{"formula": "O vacancy close to the In₀.₅Ga₀.₅As(110)/Al₂O₃ interface", "case": "0.8 Å into the amorphous Al2O3 from interface 2, the lower (110) face of In0.5Ga0.5As against Al2O3, at a site bonded to 2 Al + 1 Ga", "xc": "HSE06", "remark": "one site in one model; includes a wider rearrangement of the stack; not converged with the cell's size; this method missed its lab check", "U_eff (q = -1) [eV]": 0.42}
{"formula": "SiO₂/4H-SiC(11̄00) interface with one nearby Si atom replaced by C", "case": "5.8 Å deep in the a-SiO₂ layer measured from interface 1, bonded to 4 O", "xc": "HISS", "remark": "one site in one model; includes a wider rearrangement of the stack; not converged with the cell's size; its depth differs with its charge; the same calculation in HSE06 missed its lab check", "U_eff (q = 0) [eV]": 3.75}
{"formula": "O interstitial at SiO₂/polar GaN interfaces", "case": "3.0 Å into the GaN from interface 1, the Ga face, (0001), of GaN against SiO2, bonded to 4 Ga at charge +2, bonded to 3 Ga + 1 N at charge 0", "xc": "r2SCAN", "remark": "one site in one model; includes a wider rearrangement of the stack; the defect moves or rebonds away from this site; the same calculation in HSE06 missed its lab check", "U_eff (q = +1) [eV]": 0.94}
{"formula": "gallium dangling bond back-bonded to three nitrogen atoms near the interface of Si₃N₄ with the (11̄00) surface of GaN", "case": "0.6 angstroms inside the GaN from interface 1", "xc": "TASK", "remark": "one site in one model; the same calculation in HSE06 failed its lab check on Si and SiC", "U_eff (q = 0) [eV]": 0.64}